Calculated properties

hexagonal VFeSb (P6_3/mmc), -3% uniaxial strain along [1-100] | HISS (remark: doubtful) | spin polarization near the Fermi level: -4.74 % | max. atomic spin moment m_s: 2.471 μ_B
tetragonal Ni2Sn (P4/nmm) | MACE-MPA-0 (machine-learned potential) | incompressibility: 130 GPa
tetragonal Ru2AlSn (P4/mmm) | PET-OMAD-S (machine-learned potential) | v_t (polycrystal): 3.175 km s⁻¹ | Θ_D (elastic): 430.2 K
CuIn (P6/mmm) | GGA-PBEsol | ΔE_f: -0.02 eV per atom